Simulation summary

At the PBEsol level, the (1 0 0) surface plane of HfAu5 (space group C2/m) (film 8.8 angstroms in thickness) shows a work function Φ of 5.01 eV.
At the r2SCAN+D3(BJ)-ATM level, the (1 0 1) surface plane of Sc5Ag4Zn (space group P4/mmm) (film 9.9 angstroms in thickness) shows a work function Φ of 3.54 eV.
According to HSE06, the (1 0 0) surface plane of Nb8Ni (space group I4/mmm) (film 4.8 angstroms in thickness) has a work function Φ of 3.71 eV.
At the PBEsol level, the (0 1 0) surface plane of VMo3 (space group Immm) (film 6.5 angstroms in thickness) shows a work function Φ of 4.85 eV.
According to PBEsol, the (10-10) surface plane of Y2Zn6Ge3 (space group P-62m) (film 19.4 angstroms in thickness) has a work function Φ of 3.85 eV.
According to HSE06, the (0 1 0) surface plane of ScMoB2 (space group Amm2) (film 6.5 angstroms in thickness) has a work function Φ of 3.58 eV.
At the HSE06 level, the (1 0 0) surface plane of Hf2TaSi2 (space group P4/mbm) (film 13.6 angstroms in thickness) shows a work function Φ of 3.96 eV.
At the PBEsol level, a (10-10) film of Ta2Fe3Co (ca. 12 Å thick, in the ordered crystal's own setting, outermost Fe sites occupied by Mn) shows a work function Φ of 4.37 eV.
According to PBEsol, the (1 1 0) surface plane of HfTe2Cl2 (space group C2/m) (film 10.7 angstroms in thickness) has a work function Φ of 5.10 eV.
At the HISS level, a (10-10) film of Nb2IrAl3 (ca. 9 Å thick, in the ordered crystal's own setting, outermost Al sites occupied by Cu) shows a work function Φ of 4.16 eV.
According to vdW-DF, the (1 1 0) surface plane of Nb2Ru3Al (space group P4/mmm) (film 8.7 angstroms in thickness) has a work function Φ of 4.17 eV.
At the rev-vdW-DF2 level, the (1 0 0) surface plane of ZrCuSi2 (space group P4/nmm) (film 3.7 angstroms in thickness) shows a work function Φ of 4.85 eV.
According to PBEsol+SOC, the (1 0 0) surface plane of Fe5Ni7 (space group C2/m) (film 5.3 angstroms in thickness) has a work function Φ of 4.75 eV.
According to LDA, the (10-10) surface plane of Zr3CoNi2Al3 (space group P-62m) (film 17.6 angstroms in thickness) has a work function Φ of 3.95 eV.
At the r2SCAN+rVV10 level, the (110) surface of inverse Heusler Fe2CoSi (space group F-43m) (3.9 Å film) shows a work function Φ of 4.78 eV.
According to HSE03+SOC, the (110) surface of TaRh2Ga (space group P4/mmm) (6.1 Å film) has a work function Φ of 4.50 eV.